Compound	System	Method	Remark	Result
dissociation of adsorbed CHOH into adsorbed COH and H on Si/Ti-terminated C54 TiSi2(131) (a < b < c setting)	-	harmonic transition-state theory on r2SCAN+rVV10//rev-vdW-DF2	the same calculation in rev-vdW-DF2 missed its lab check on barriers	log10 of the forward rate constant in s⁻¹ (200 °C) 4.0; log10 of the forward rate constant in s⁻¹ (300 °C) 5.6; log10 of the forward rate constant in s⁻¹ (400 °C) 6.7; log10 of the backward rate constant in s⁻¹ (300 °C, per site at unit coverages) 8.4
reaction Al(acac)(CH3)* → Al(acac)* + CH3* on Al-terminated NiAl(100)	acac: acetylacetonate	harmonic transition-state theory on optB88-vdW//rev-vdW-DF2	the same calculation in rev-vdW-DF2 missed its lab check on barriers	log10 of the forward rate constant in s⁻¹ (200 °C) -1.6; log10 of the forward rate constant in s⁻¹ (300 °C) 0.9; log10 of the forward rate constant in s⁻¹ (400 °C) 2.8; log10 of the backward rate constant in s⁻¹ (300 °C, per site at unit coverages) 5.7
reaction MoH2(EtCp)2* → MoH2(cyclo[C(CH2CH2)CHCHCHCH])(EtCp)* + H* on Mo(110) precovered with 9.1 O per nm²	A = 1.75 nm²	harmonic transition-state theory on r2SCAN+rVV10//rev-vdW-DF2	the same calculation in rev-vdW-DF2 missed its lab check on clean surfaces' barriers; an adsorbate's ring lies on the surface, and has nearly left its metal; may be too fast, as any rise to the separated fragments isn't counted	log10 of the forward rate constant in s⁻¹ (200 °C) 2.0; log10 of the forward rate constant in s⁻¹ (300 °C) 3.7; log10 of the forward rate constant in s⁻¹ (400 °C) 4.8
the reaction Rh(EtCp)(cod)* + O* → Rh(cyclo[C(CHCH3)CHCHCHCH])(cod)* + OH* on Rh(100)	cod: 1,5-cyclooctadiene	harmonic transition-state theory on optB88-vdW//rev-vdW-DF2	the same calculation in rev-vdW-DF2 missed its lab check on barriers; an adsorbed state has a lower form, perhaps behind a barrier	log10 of the forward rate constant in s⁻¹ (200 °C, per site at unit coverages) 4.1; log10 of the forward rate constant in s⁻¹ (300 °C, per site at unit coverages) 5.5; log10 of the forward rate constant in s⁻¹ (400 °C, per site at unit coverages) 6.4
reaction Mo(C6H6)2* → Mo(cyclo[CCHCHCHCHCH])(C6H6)* + H* on Si-terminated tetragonal MoSi2(112) precovered with 1.2 C6H6 per nm²	A = 1.65 nm²	harmonic transition-state theory on r2SCAN+rVV10//rev-vdW-DF2	the same calculation in rev-vdW-DF2 missed its lab check on clean surfaces' barriers; an adsorbed state may be short-lived; may be too fast, as any rise to the separated fragments isn't counted	log10 of the forward rate constant in s⁻¹ (200 °C) 0.8; log10 of the forward rate constant in s⁻¹ (300 °C) 2.8; log10 of the forward rate constant in s⁻¹ (400 °C) 4.2
the reaction OH* → H* + O* on Si-terminated IrSi(011) (axes b < a < c) precovered with 15.3 Si per nm²	1.57 nm² cell	harmonic transition-state theory on r2SCAN+rVV10//rev-vdW-DF2	the same calculation in rev-vdW-DF2 missed its lab check on clean surfaces' barriers; the barrier may be too high, as the path starts above the reactants' lowest state; the surface itself rearranges; the layer is metastable	log10 of the forward rate constant in s⁻¹ (200 °C) 4.5; log10 of the forward rate constant in s⁻¹ (300 °C) 5.8; log10 of the forward rate constant in s⁻¹ (400 °C) 6.8
reaction CH2CH2CO* + O* → CHCH2CO* + OH* on the Ir(100) surface	-	harmonic transition-state theory on rev-vdW-DF2	this method missed its lab check on barriers	log10 of the forward rate constant in s⁻¹ (200 °C, per site at unit coverages) 4.1; log10 of the forward rate constant in s⁻¹ (300 °C, per site at unit coverages) 5.6; log10 of the forward rate constant in s⁻¹ (400 °C, per site at unit coverages) 6.7; log10 of the backward rate constant in s⁻¹ (300 °C, per site at unit coverages) 2.5
CH2N* dissociation to CH2* and N* on NiSi(010) with mixed Ni/Si termination (indexed with b < a < c)	-	harmonic transition-state theory on optB88-vdW//rev-vdW-DF2	the same calculation in rev-vdW-DF2 missed its lab check on barriers	log10 of the forward rate constant in s⁻¹ (200 °C) 0.9; log10 of the forward rate constant in s⁻¹ (300 °C) 3.1; log10 of the forward rate constant in s⁻¹ (400 °C) 4.7; log10 of the backward rate constant in s⁻¹ (300 °C, per site at unit coverages) -5.6
elementary step CH3CHCH3* + * → CH3CCH3* + H* on Ni2Al3(10-11) with Al termination	-	harmonic transition-state theory on rev-vdW-DF2	this method missed its lab check on barriers	log10 of the forward rate constant in s⁻¹ (200 °C) 0.2; log10 of the forward rate constant in s⁻¹ (300 °C) 2.6; log10 of the forward rate constant in s⁻¹ (400 °C) 4.2; log10 of the backward rate constant in s⁻¹ (300 °C, per site at unit coverages) 3.1
the reaction Al(hfac)Cl2* → Al(hfac)Cl* + Cl* on Al/Cu-terminated θ-CuAl2(101)	hfac: hexafluoroacetylacetonate	harmonic transition-state theory on r2SCAN+rVV10//rev-vdW-DF2	the same calculation in rev-vdW-DF2 missed its lab check on barriers; the surface itself rearranges; an earlier saddle may be higher	log10 of the forward rate constant in s⁻¹ (200 °C) 11.4; log10 of the forward rate constant in s⁻¹ (300 °C) 11.6; log10 of the forward rate constant in s⁻¹ (400 °C) 11.8
reaction Hf(CH3O)(MeCp)2(NH3)* → Hf(CH3O)(MeCp)2(NH2)* + H* on Hf/N-terminated HfN(100)	-	harmonic transition-state theory on rev-vdW-DF2	this method missed its lab check on barriers	log10 of the forward rate constant in s⁻¹ (200 °C) 8.8; log10 of the forward rate constant in s⁻¹ (300 °C) 9.4; log10 of the forward rate constant in s⁻¹ (400 °C) 9.9; log10 of the backward rate constant in s⁻¹ (300 °C, per site at unit coverages) -5.7
elementary step Al(CH3CH(CH2)CH3)3I(ads) → Al(CH3CH(CH2)CH3)3(ads) + I(ads) on η2-CuAl(001) with Al/Cu termination, axes ordered b < c < a	-	harmonic transition-state theory on rev-vdW-DF2	this method missed its lab check on barriers	log10 of the forward rate constant in s⁻¹ (200 °C) 10.5; log10 of the forward rate constant in s⁻¹ (300 °C) 11.0; log10 of the forward rate constant in s⁻¹ (400 °C) 11.3
reaction Si(CH3)(N(CH3)2)* → SiN(CH3)2* + CH3* on W(110)	-	harmonic transition-state theory on rev-vdW-DF2	this method missed its lab check on barriers	log10 of the forward rate constant in s⁻¹ (200 °C) 2.2; log10 of the forward rate constant in s⁻¹ (300 °C) 4.0; log10 of the forward rate constant in s⁻¹ (400 °C) 5.2; log10 of the backward rate constant in s⁻¹ (300 °C, per site at unit coverages) 0.9
reaction Al(CH3CH(CH2)CH3)2(N(CH3)2)* → Al(CH3CH(CH2)CH3)2* + N(CH3)2* on Al-terminated D023-ZrAl3(110)	-	harmonic transition-state theory on optB88-vdW//rev-vdW-DF2	the same calculation in rev-vdW-DF2 missed its lab check on barriers	log10 of the forward rate constant in s⁻¹ (200 °C) 7.0; log10 of the forward rate constant in s⁻¹ (300 °C) 8.1; log10 of the forward rate constant in s⁻¹ (400 °C) 8.8; log10 of the backward rate constant in s⁻¹ (300 °C, per site at unit coverages) 5.3; log10 of the reaction probability per collision from the gas (300 °C) 0.0
Al–N(CH3)2 bond scission in adsorbed Al(N(CH3)2)2(EtCp) giving Al(N(CH3)2)(EtCp)* + N(CH3)2* on RuAl(110) with mixed Al/Ru termination	-	harmonic transition-state theory on rev-vdW-DF2	this method missed its lab check on barriers; an adsorbate's ring lies on the surface, and has nearly left its metal	log10 of the forward rate constant in s⁻¹ (200 °C) 1.2; log10 of the forward rate constant in s⁻¹ (300 °C) 3.4; log10 of the forward rate constant in s⁻¹ (400 °C) 5.0; log10 of the backward rate constant in s⁻¹ (300 °C, per site at unit coverages) 6.8
reaction Si2H6* → 2 SiH3* on Si-terminated tetragonal WSi2(112) precovered with 9.6 CO per nm²	A = 1.24 nm²	harmonic transition-state theory on optB88-vdW//rev-vdW-DF2	the same calculation in rev-vdW-DF2 missed its lab check on clean surfaces' barriers; the surface itself rearranges; the layer rearranges into a lower form than its reference; an adsorbed state may be short-lived; the layer has a lower arrangement that the search missed; the saddle has no imaginary mode on a rigid slab; counts from the reactant's rearranged layer; the top may be too high, as its layer is in a higher form than the reactant's; the search may have missed a lower arrangement of the layer; may include a further rebuilding of the surface; the layer is metastable; DFT didn't follow the whole path	log10 of the forward rate constant in s⁻¹ (200 °C) -6.3; log10 of the forward rate constant in s⁻¹ (300 °C) -3.4; log10 of the forward rate constant in s⁻¹ (400 °C) -1.3